LC-ωPBE-D3(BJ)/SMD//B3LYP-D4 gives the aqueous cleavage of the Al-N bond of Al(NH2)2(NH3)-NHAl(NH2)2(NH3) (a cluster model of AlN) by H3PO4 (3 further explicit waters, etchant at 1 mol/L, a path on which the metal first binds the new group) (remark: this method missed its lab check; includes the metal's uptake of water; the metal may hold too few waters; forms with a further bridge, which can be much lower, were left out) a Gibbs free energy of the reactant complex relative to the separated reactants at 25 °C of -356.4 kJ/mol, a Gibbs energy of activation Δ‡G for TS1 measured from the isolated reactants (formation of the Al-O bond, 25 °C) of -338.0 kJ/mol, a Gibbs free energy change from the separated reactants to the bond-intact intermediate bearing a new non-water ligand on the metal center at 25 °C of -402.1 kJ/mol, a ΔG‡(TS2) with respect to the separated reactants for Al–N bond scission at 25 °C of -340.2 kJ/mol and a G(product complex) − G(separated reactants) at 25 °C of -442.6 kJ/mol. DLPNO-CCSD(T)/CBS//B3LYP-D4 plus ωB97M-V/SMD solvation predicts that water attack on the SiN_x model cluster Si(NH2)2(OH)-NHSiH3 in the aqueous phase with rupture of the Si–N bond (associative reaction in pure water with 2 more waters included explicitly) (remark: this method missed its lab check) has a Gibbs free energy of the reactant complex relative to the separated reactants at 25 °C of 17.5 kJ/mol, a Gibbs activation energy ΔG‡ of TS1 measured from the separate reactants (2 H transfers with formation of the Si-O bond, 25 °C) of 74.3 kJ/mol, a relative Gibbs energy of intermediate 1 (adduct, 25 °C, separated reactants = 0) of -1.5 kJ/mol, a ΔG(separated reactants → TS2) at 25 °C (H transfer) of 44.7 kJ/mol, a G_rel of intermediate 2 (adduct, 25 °C, reference: reactants at infinite separation) of 45.2 kJ/mol and a relative Gibbs energy of intermediate 3 (adduct, 25 °C, separated reactants = 0) of 23.7 kJ/mol. r2SCAN-D4/SMD//B3LYP-D4 predicts that the Si-N cleavage reaction in silicon nitride wet etching by aqueous H2PO4⁻ (model cluster Si(NH2)2F-N(SiH3)2) (3 additional explicit water molecules, 1 M etchant, associative mechanism) (remark: this method missed its lab check) has a Gibbs free energy of the reactant complex relative to the separated reactants at 25 °C of 15.3 kJ/mol, a ΔG‡(TS1) vs. separated reactants (Si–O formation + H transfer, 25 °C) of 28.2 kJ/mol, a relative Gibbs energy of intermediate 1 (adduct, 25 °C, separated reactants = 0) of -18.4 kJ/mol, a ΔG(separated reactants → TS2) at 25 °C (H transfer) of -9.2 kJ/mol, a G_rel of intermediate 2 (adduct, 25 °C, reference: reactants at infinite separation) of -25.2 kJ/mol and a free energy of the third transition state (Si–O bond forming, hydrogen transfer) with respect to the isolated reactants at 25 °C of -6.8 kJ/mol. PBE0-D3(BJ)/SMD//B3LYP-D4 predicts that the cleavage of the Si–O bond of Si(OH)3-OH by F⁻ in water (6 additional explicit water molecules, 1 M etchant, associative mechanism) (remark: this method missed its lab check) has a Gibbs free energy of the reactant complex relative to the separated reactants at 25 °C of -1.7 kJ/mol, a Gibbs energy of activation Δ‡G for TS1 measured from the isolated reactants (formation of the Si-F bond, 25 °C) of 38.8 kJ/mol, a Gibbs free energy of the intermediate (adduct) relative to the separated reactants at 25 °C of 24.6 kJ/mol, a ΔG_TS2 (Si-O breaking + 2 H transfers, T = 25 °C, relative to the free reactants) of 65.3 kJ/mol and a G(product complex) − G(separated reactants) at 25 °C of 5.4 kJ/mol. PBE0-D3(BJ)/SMD//B3LYP-D4 predicts that the wet-etch step in which HF in water breaks the Hf-O bond of the HfO2 cluster model Hf(OH)3-OHf(OH)3 (no extra explicit H2O, [etchant] = 1 M, pathway where the new group coordinates to the metal first) (remark: this method missed its lab check; includes the metal's uptake of water; the metal may hold too few waters; forms with a further bridge, which can be much lower, were left out) has a Gibbs free energy of the reactant complex relative to the separated reactants at 25 °C of -21.8 kJ/mol, a ΔG‡(TS1) vs. separated reactants (Hf–F formation + H transfer, 25 °C) of -12.6 kJ/mol, a Gibbs energy change at 25 °C from the separated reactants to the first intermediate (bond uncleaved, metal bearing a new group other than water) of -80.0 kJ/mol, a ΔG(separated reactants → TS2) at 25 °C (H transfer) of -19.0 kJ/mol, a ΔG of the second intermediate vs. separated reactants (bond intact, new ligand other than H2O on the metal, 25 °C) of -60.5 kJ/mol and a G(product complex) − G(separated reactants) at 25 °C of -24.9 kJ/mol. ωB97M-V/SMD//B3LYP-D4 predicts that aqueous cleavage of the Ge-O bond in Ge(GeH3)2(OH)-OGeH3 (cluster model of germanium's native oxide) by H3PO4 (3 additional explicit water molecules, 1 M etchant, associative mechanism) (remark: this method missed its lab check) has a Gibbs free energy of the reactant complex relative to the separated reactants at 25 °C of 6.2 kJ/mol, a ΔG‡(TS1) vs. separated reactants (Ge–O formation + H transfer, 25 °C) of 39.4 kJ/mol, a relative Gibbs energy of intermediate 1 (adduct, 25 °C, separated reactants = 0) of 15.6 kJ/mol, a ΔG(separated reactants → TS2) at 25 °C (H transfer) of 31.1 kJ/mol, a G_rel of intermediate 2 (adduct, 25 °C, reference: reactants at infinite separation) of 27.8 kJ/mol and a Gibbs free energy at 25 °C of the 3rd activated complex (Ge-O bond scission plus 2 hydrogen transfers) minus that of the isolated reactants of 30.8 kJ/mol. ωB97M-V/SMD//B3LYP-D4 gives acid hydrolysis of the Si-O bond of Si(CH2NH2)(OH)2-OSiH3 by H3O⁺ in water (cluster model of a low-k film or silane monolayer) (3 additional explicit water molecules, 1 M etchant, associative mechanism) (remark: this method missed its lab check) a Gibbs free energy of the reactant complex relative to the separated reactants at 25 °C of -41.5 kJ/mol, a Gibbs free energy of the intermediate (adduct) relative to the separated reactants at 25 °C of 28.1 kJ/mol and a G(product complex) − G(separated reactants) at 25 °C of -27.1 kJ/mol. r2SCAN-D4/SMD//B3LYP-D4 gives the aqueous oxidation of the Si-H bond of SiH2(GeH3)-H (a cluster model of SiGe) by H2O2 with F⁻ (3 further explicit waters, etchant at 1 mol/L, its parts already together, multistep oxidation) (remark: this method missed its lab check) a Gibbs free energy of the reactant complex relative to the separated reactants at 25 °C of 25.7 kJ/mol, a Gibbs activation energy ΔG‡ of TS1 measured from the separate reactants (2 H transfers with formation of the Si-O bond, 25 °C) of 64.2 kJ/mol, a Gibbs free energy of the intermediate (adduct) relative to the separated reactants at 25 °C of 62.6 kJ/mol, a free energy of the second transition state (H–O bond forming, Si–H and O–O bonds breaking, hydrogen transfer) with respect to the isolated reactants at 25 °C of 77.9 kJ/mol and a G(product complex) − G(separated reactants) at 25 °C of -393.7 kJ/mol. ωB97M-V/SMD//B3LYP-D4 gives the aqueous cleavage of the Si-Si bond of SiH(SiH3)2-SiH3 (a cluster model of silicon) by water (no further explicit waters, etchant at 1 mol/L, direct path with no adduct) (remark: this method missed its lab check) a Gibbs free energy of the reactant complex relative to the separated reactants at 25 °C of 9.1 kJ/mol, a TS ΔG relative to infinitely separated reactants, Si-O bond formation, Si-Si bond cleavage and H transfer, 25 °C of 180.4 kJ/mol and a G(product complex) − G(separated reactants) at 25 °C of -35.0 kJ/mol. LC-ωPBE-D3(BJ)/SMD//B3LYP-D4 predicts that H3O⁺-mediated In–P bond hydrolysis in In(OH)2(H2O)–PH2 (InP cluster model) in aqueous solution (no additional explicit waters, 1 M etchant, hydrolysis path) (remark: this method missed its lab check; includes the metal's uptake of water; the metal may hold too few waters; with so few waters the separated reactants lie too high, so the etchant seems too reactive) has a Gibbs free energy of the reactant complex relative to the separated reactants at 25 °C of -93.4 kJ/mol, a Gibbs energy of the first transition state relative to the separated reactants, 2 H transfers, 25 °C of 4.6 kJ/mol, a free energy of the intermediate with respect to the isolated reactants at 25 °C (bond unbroken, no new group on the metal center except water) of -66.9 kJ/mol and a G(product complex) − G(separated reactants) at 25 °C of -31.2 kJ/mol. PBE0-D3(BJ)/SMD//B3LYP-D4 gives the Si(SiH3)F2-H + ClO⁻ reaction (aqueous Si-H oxidation, cluster model of Si) (microsolvated by 3 additional H2O, c(etchant) = 1 mol/L, oxidation in multiple steps) (remark: this method missed its lab check) a Gibbs free energy of the reactant complex relative to the separated reactants at 25 °C of 31.7 kJ/mol, a Gibbs free energy of the intermediate (adduct) relative to the separated reactants at 25 °C of -13.3 kJ/mol, a free energy of the second transition state with respect to the isolated reactants, H–O bond making, Si–H bond breaking and O–Cl bond breaking, 25 °C of 23.7 kJ/mol and a G(product complex) − G(separated reactants) at 25 °C of -412.2 kJ/mol. PBE0-D3(BJ)/SMD//B3LYP-D4 predicts that the aqueous cleavage of the Si-O bond of Si(CH3)2-O in the ring Si(CH3)2O(SiH2O)3 (a cluster model of a low-k organosilicate) by F⁻ (3 additional explicit water molecules, 1 M etchant, associative mechanism) (remark: this method missed its lab check) has a Gibbs free energy of the reactant complex relative to the separated reactants at 25 °C of 40.4 kJ/mol, a Gibbs energy of activation Δ‡G for TS1 measured from the isolated reactants (formation of the Si-F bond, 25 °C) of 71.1 kJ/mol, a Gibbs free energy of the intermediate (adduct) relative to the separated reactants at 25 °C of 70.0 kJ/mol, a ΔG‡(TS2) with respect to the separated reactants for Si–O bond scission at 25 °C of 85.7 kJ/mol and a G(product complex) − G(separated reactants) at 25 °C of 54.5 kJ/mol. PBE0-D3(BJ)/SMD//B3LYP-D4 gives the aqueous cleavage of the Si-N bond of Si(CH3)3-NHSiH3 (a cluster model of SiCN) by H2PO4⁻ (3 further explicit waters, etchant at 1 mol/L, direct path with no adduct) (remark: this method missed its lab check) a Gibbs free energy of the reactant complex relative to the separated reactants at 25 °C of 13.1 kJ/mol, a Gibbs energy of activation Δ‡G at 25 °C referenced to the separated reactants (Si–O bond making, Si–N bond breaking) of 88.2 kJ/mol and a G(product complex) − G(separated reactants) at 25 °C of -29.1 kJ/mol. ωB97M-V/C-PCM//B3LYP-D4 gives hydrated F⁻ cleaving the Si-Si bond of SiH3-SiH3, a cluster model of silicon (4 additional explicit water molecules, 1 M etchant, associative mechanism) (remark: this method missed its lab check) a Gibbs free energy of the reactant complex relative to the separated reactants at 25 °C of 33.5 kJ/mol, a Gibbs energy of activation Δ‡G for TS1 measured from the isolated reactants (formation of the Si-F bond, 25 °C) of 59.9 kJ/mol, a relative Gibbs energy of intermediate 1 (adduct, 25 °C, separated reactants = 0) of 49.2 kJ/mol, a Gibbs free energy of the second intermediate (bond cleaved, new group on the central atom) relative to the separated reactants at 25 °C of 71.6 kJ/mol, a Gibbs free energy of intermediate 3 (bond cleaved, new group on the central atom) relative to the separated reactants at 25 °C of 68.4 kJ/mol and a Gibbs free energy of the fourth transition state (H transfer) relative to the separated reactants at 25 °C of 67.8 kJ/mol. r2SCAN-D4/SMD//B3LYP-D4 gives aqueous-phase acidic hydrolysis of the silicon–nitrogen bond by H3O⁺ in silicon nitride modeled as the Si(NH2)2(OH)-NHSiH3 cluster (4 additional explicit water molecules, 1 M etchant, associative mechanism) (remark: this method missed its lab check) a Gibbs free energy of the reactant complex relative to the separated reactants at 25 °C of -24.3 kJ/mol, a Gibbs energy of activation Δ‡G for TS1 measured from the isolated reactants (formation of the Si-O bond, 25 °C) of -3.0 kJ/mol, a relative Gibbs energy of intermediate 1 (adduct, 25 °C, separated reactants = 0) of -24.7 kJ/mol, a G_rel of intermediate 2 (adduct, 25 °C, reference: reactants at infinite separation) of -20.7 kJ/mol, a relative Gibbs energy of intermediate 3 (adduct, 25 °C, separated reactants = 0) of -73.6 kJ/mol and a ΔG(TS4) vs. separated reactants (Si-O formation, 25 °C) of -19.9 kJ/mol. ωB97M-V/C-PCM//B3LYP-D4 predicts that the aqueous cleavage of the Si-O bond of Si(OSi(OH)3)2(OH)-OSi(OH)3 (a cluster model of SiO2) by H3PO4 (3 additional explicit water molecules, 1 M etchant, associative mechanism) (remark: this method missed its lab check) has a Gibbs free energy of the reactant complex relative to the separated reactants at 25 °C of 3.2 kJ/mol, a Gibbs energy of activation Δ‡G for TS1 measured from the isolated reactants (formation of the Si-O bond, 25 °C) of 69.4 kJ/mol, a relative Gibbs energy of intermediate 1 (adduct, 25 °C, separated reactants = 0) of 60.7 kJ/mol, a ΔG(separated reactants → TS2) at 25 °C (H transfer) of 62.3 kJ/mol, a G_rel of intermediate 2 (adduct, 25 °C, reference: reactants at infinite separation) of 50.4 kJ/mol and a ΔG‡ for Si-O bond cleavage via TS3 measured from the separated reactants at 25 °C of 52.9 kJ/mol.